First-principles data

[rev-vdW-DF2] Ag9InSn2 in P-6m2: density of states within about 0.4 eV of the Fermi energy = 0.309 states/eV per atom
[r2SCAN] CuNiP2Sr in F222, F222 order: density of states within about 0.4 eV of the Fermi energy = 0.325 states/eV per atom, energy relative to the I-4m2 ordering = -4.961 meV/atom
[r2SCAN] CuFeMg2O3Se in P4/nmm: density of states within about 0.4 eV of the Fermi energy = 0.285 states/eV per atom, spin polarization near the Fermi level = -66.36 %, max. atomic spin moment ms = 3.717 Bohr magnetons
[r2SCAN] CaLaNi8Sr2 in R3m, at 4 GPa: density of states within about 0.4 eV of the Fermi energy = 0.691 states/eV per atom
[r2SCAN] B7NSb6 in I-4m2: density of states within about 0.4 eV of the Fermi energy = 0.060 states/eV per atom
[HSEsol] Al2AsBN2 in P3m1: density of states within about 0.4 eV of the Fermi energy = 0.080 states/eV per atom
[BEEF-vdW] BaCu3O4 in Pm-3n: density of states within about 0.4 eV of the Fermi energy = 0.619 states/eV per atom
[PBEsol] Ba2Ni3P3 in Immm: density of states within about 0.4 eV of the Fermi energy = 0.703 states/eV per atom, spin polarization near the Fermi level = -2.37 %
[MS-PBEl] Al12Mn in Im-3, -0.75% uniaxial strain along [111]: density of states within about 0.4 eV of the Fermi energy = 0.268 states/eV per atom
[LDA] carbon dioxide (CO2) in Fm-3m: density of states within about 0.4 eV of the Fermi energy = 0.554 states/eV per atom, ΔE relative to R-3c = 3360 meV/atom
[PBEsol] Cu4GePbS4Se2 in Cm: density of states within about 0.4 eV of the Fermi energy = 0.330 states/eV per atom
[r2SCAN] CN2Ti2W in I4mm, at 8 GPa: density of states within about 0.4 eV of the Fermi energy = 0.375 states/eV per atom
[r2SCAN+rVV10] Zr5Se8Te2 in P3m1, -3% biaxial strain in the (0001) plane, other dimensions held: density of states within about 0.4 eV of the Fermi energy = 0.198 states/eV per atom, energy relative to the unstrained structure = 20.66 meV/atom, mean in-plane stress (negative in compression) = -4.096 GPa
[PBEsol] TaNb11 in Immm: density of states within about 0.4 eV of the Fermi energy = 1.410 states/eV per atom
[optB88-vdW] NbW3S7Se in P3m1, +1.5% biaxial strain in the (0001) plane: density of states within about 0.4 eV of the Fermi energy = 0.210 states/eV per atom
[HSE06] TaNbVWTe8 in Cm: density of states within about 0.4 eV of the Fermi energy = 0.210 states/eV per atom, spin polarization near the Fermi level = -10.48 %, max. atomic spin moment ms = 1.891 Bohr magnetons
[HSE06+D3(BJ)] C6H12AgN2O8 in P-1, +2.4% biaxial strain in the (001) plane: density of states within about 0.4 eV of the Fermi energy = 0.096 states/eV per atom
[r2SCAN] Fe13Ge3 in Pm-3m, +1.5% uniaxial strain along [110], other dimensions held: density of states within about 0.4 eV of the Fermi energy = 0.634 states/eV per atom, spin polarization near the Fermi level = -44.65 %, max. atomic spin moment ms = 2.894 Bohr magnetons, energy relative to the unstrained structure = 2.021 meV/atom, tension-positive uniaxial stress = 3.830 GPa
[r2SCAN] Cu4HfIn4Pd4Ti2Zr in I-42m: density of states within about 0.4 eV of the Fermi energy = 0.440 states/eV per atom
[HSE06] Pt6STe5 in R32, on the lattice of Pd6Te5S: density of states within about 0.4 eV of the Fermi energy = 0.429 states/eV per atom
[r2SCAN] Cu7La3Pd2 in R-3m: density of states within about 0.4 eV of the Fermi energy = 0.543 states/eV per atom
[WC] CaMnO2 in P4/mmm, spins parallel: density of states within about 0.4 eV of the Fermi energy = 0.246 states/eV per atom, spin polarization near the Fermi level = -42.88 %, max. atomic spin moment ms = 2.720 Bohr magnetons
[BEEF-vdW] HfZrGa2 in C2: density of states within about 0.4 eV of the Fermi energy = 0.608 states/eV per atom
[LDA] TaTe2 in Pa-3: density of states within about 0.4 eV of the Fermi energy = 1.148 states/eV per atom
[PBEsol] Br2Ca3Fe2O5 in I4/mmm (remark: doubtful: two programs disagree under PBEsol): density of states within about 0.4 eV of the Fermi energy = 0.418 states/eV per atom
[PBEsol] Cu2O5Sr2 in Pbam, +1.2% uniaxial strain along [100]: density of states within about 0.4 eV of the Fermi energy = 0.558 states/eV per atom, energy relative to the unstrained structure = 0.715 meV/atom, tension-positive uniaxial stress = 1.577 GPa
[rSCAN] Al6BiGa2P6Sb in Cm, at 0.5 GPa (remark: doubtful: the average over energy may be far from the value at the Fermi level itself, and can even change the other way): density of states within about 0.4 eV of the Fermi energy = 0.078 states/eV per atom
[LDA] C3Ge3Si8Sn2 in Pm, at 4.5 GPa: density of states within about 0.4 eV of the Fermi energy = 0.122 states/eV per atom
[r2SCAN+rVV10] NbS2Se6Sn3 in P2/m, -1.5% uniaxial strain along [001]: density of states within about 0.4 eV of the Fermi energy = 0.226 states/eV per atom, energy relative to the unstrained structure = 1.957 meV/atom, tension-positive uniaxial stress = -1.630 GPa
[LDA] PdTa2O6 in P42/mnm (remark: doubtful: a missing or small moment may come from starting with too little spin, or none): density of states within about 0.4 eV of the Fermi energy = 0.476 states/eV per atom
[PBEsol] FeTa2W in P4/mmm, spins alternating (110) planes: density of states within about 0.4 eV of the Fermi energy = 0.799 states/eV per atom, max. atomic spin moment ms = 0.338 Bohr magnetons, energy difference E − E(FM start) = 33.63 meV per Fe atom
[SCAN] Bi5La6Sb in C2/m: density of states within about 0.4 eV of the Fermi energy = 0.159 states/eV per atom